Simulation summary

DFT (PBEsol) run on SrCoCu2O4 (No. 123) (remark: doubtful: the cell and its end members may not have kept one structure) finished: ΔH_mix relative to SrCu3O4 (P4/mmm) and SrCo3O4 (P4/mmm) = -31.80 meV atom⁻¹